Simulation summary

crystal; space group; functional; theoretical band-gap energy [eV]
Zn2SrAs2; No. 164; GW (G₀W₀@PBE); 0.92